{"compound": "N at the asymmetric 52.2° grain boundary (3 -4 0)/(2 -11 10) (Σ75) in fcc Ir", "system": "lowest arrangement found, 3.61 solute atoms per nm²", "method": "RPBE", "remark": "not checked against measurements; the solute changed the boundary's structure", "segregation energy from its most stable site in bulk Ir (negative if bound) (mean per solute atom) [eV]": -1.88}